Simulation summary

compound, space group, case, theory, (PF/τ)_max (300 K) [×10¹⁰ W/(m K² s)], (PF/τ)_max (600 K) [×10¹⁰ W/(m K² s)], (PF/τ)_max (900 K) [×10¹⁰ W/(m K² s)]
β-Ga2O3, C2/m, electrons, HSE06 + SOC, 2.2, 6.0, 11